Simulation summary

Within PET-OMat-S (machine-learned potential), ordered MnSe0.5Te0.5 [P3m1] (remark: not the ground state) is found to have a lowest optical phonon at the zone centre (negative if imaginary) of 41.58 cm⁻¹.
ordered NiGe0.25Si0.75 [Pm] was studied in GFN1-xTB (tight binding) (remark: doubtful: it relaxed to a cell whose proportions differ from the given one's by over 8%), where its lowest optical phonon at the zone centre (negative if imaginary) equals 77.24 cm⁻¹.
In7As6Sb [I-4m2] was studied in PET-OMAD-S (machine-learned potential), where its lowest optical phonon at the zone centre (negative if imaginary) equals 31.31 cm⁻¹.
α-lithium aluminium oxide [R-3m] ((0001) biaxial strain, ε_∥ = +1%, ε_⊥ = 0) was studied in WC, where its lowest optical phonon at the zone centre (negative if imaginary) equals 244.2 cm⁻¹.